First-principles data

## (112) slab of tetragonal WSi2 with one C atom substituted at the W site 1.2 Å below its Si-terminated surface, relaxed C position: off-site
RPBE on rescaled rev-vdW-DF2 geometries results
remark: the same calculation in rev-vdW-DF2 missed its lab check on pure metals; a host atom moved far off its site; metastable, as a structure with a displaced host atom lies lower
substitution energy of C for W (C referenced to gas-phase CH4 minus 2 H2, W to solid W): 4.98 eV